Computed values

Crystal, Case, Functional, Remark, Result
H-covered Ge(001)-2×1, "reaction SiHSiH3(g) + H* → SiH2(SiH3)* (insertion in a surface bond) at a surface Sn atom next to Ge, 2.56 nm² cell", rev-vdW-DF2//r2SCAN+rVV10, not checked against measurements; a structure isn't fully relaxed, "overall reaction energy, from the separated reactants to the product -2.98 eV"
the reaction C2H5* → CH3* + CH2* on Si-terminated NbSi2(10-12), -, RPBE//rev-vdW-DF2, not checked against measurements, ΔE_rxn (species adsorbed separately) 0.01 eV
clean Si(001)-(2×1), "reaction GeH3Cl(g) → GeH3* + Cl* (dissociative adsorption; the two halves go to facing atoms of two dimer rows) at whichever two nearby dimer atoms give the lowest path (bare Si and bare Si), 2.36 nm² supercell", r2SCAN+rVV10, "not checked against measurements; a state with two lone dangling bonds may have a lower, spin-polarized form", "overall reaction energy, from the separated reactants to the product -2.49 eV"
a-HfO₂ with a surface OH coverage of 6.7 per nm², "reaction O-H* + HfCp2Me2 → O-Hf(C5H5)2Me* + CH4 (HfCp2Me2 = bis(cyclopentadienyl)dimethylhafnium) at a full inhibitor layer of acetic acid (bound by AcOH + OH* → C2H3O2* + H2O; 6.7 per nm²), less one molecule per cell,, surface cell area 1.19 nm²", optB88-vdW//r2SCAN+rVV10, "not checked against measurements; a surface atom is drawn up, over an unknown barrier; one patch of a glass that a learned potential made", "final-state energy with products adsorbed, relative to reactants at infinite separation -1.90 eV; ΔE, separated reactants → separated products -1.59 eV"